We ran r2SCAN meta-GGA on NaLiB$_{2}$C$_{2}$ (P-6m2) (4 + 4 superlattice) and found that its mean electron mass is 0.36 electron masses.
We ran r2SCAN meta-GGA on BaLaCuS$_{3}$ (P2$_{1}$/m) and found that its mean electron mass is 0.61 electron masses.
We ran HSEsol on CsBaSb (P6$_{3}$/mmc) and found that its mean electron mass is 0.26 electron masses.
When Na$_{2}$Cu$_{2}$BrClI$_{2}$ (P3m1) (1 + 1 superlattice) is calculated with DFT (PBEsol), the mean electron mass is 0.22 electron masses.
We ran DFT-LDA on Sr$_{2}$H$_{2}$O$_{2}$ClBr (P3m1) and found that its mean electron mass is 0.36 electron masses.
When KHSO3 (P-1) is calculated with DFT-LDA, the mean electron mass is 1.45 electron masses.
We ran r2SCAN meta-GGA on Sn2Pb2SSeTe2 (R-3m, no. 166) (4:4 superlattice) and found that its mean electron mass is 0.12 electron masses.
When SnGeSe$_{4}$ (P222$_{1}$) (2 + 2 superlattice) is calculated with MVS, the mean electron mass is 0.72 electron masses.
We ran TPSS on GaAlSeS (P3m1) and found that its mean electron mass is 0.59 electron masses.
When CsRbCaMgSb$_{2}$ (Pmm2) (1 + 1 superlattice) is calculated with DFT (PBEsol), the mean electron mass is 0.17 electron masses.
We ran DFT (PBEsol) on Rb2Pt3Se2S2 (Cmmm) (2 + 2 superlattice) and found that its mean electron mass is 0.76 electron masses.
When Sr$_{6}$SnSiO$_{2}$ (P4/mmm) (1 + 1 superlattice) is calculated with HSE06 hybrid DFT (remark: doubtful: the gap is so narrow that the bands may be inverted), the mean electron mass is 0.05 electron masses.
When InBiV$_{2}$O$_{8}$ (I-4) (1 + 1 superlattice) is calculated with mBJ, the mean electron mass is 1.97 electron masses.
We ran r2SCAN meta-GGA on chalcopyrite ZnSiAs2 (I-42d) (remark: doubtful) and found that its mean electron mass is 0.35 electron masses.
When Ga4TeSeS2 (P3m1) (1:1 superlattice) is calculated with r2SCAN+D3(BJ), the mean electron mass is 0.19 electron masses.
When Al$_{2}$SeSBr$_{2}$ (Pm) is calculated with r2SCAN+D3(BJ), the mean electron mass is 0.34 electron masses.